Simulation summary

Task: estimate the HSE06-D3(BJ) on r2SCAN+rVV10 geometries result for one HF molecule on free-standing graphene with a four-atom hole (one C and its three neighbours) (remark: r2SCAN+rVV10 missed its lab check on the few such cases measured; assumes that the spin changes freely; partly strain, at r2SCAN+rVV10's lattice constant).
Answer: activation barrier E_a for the physisorbed species to penetrate the sheet 2.20 eV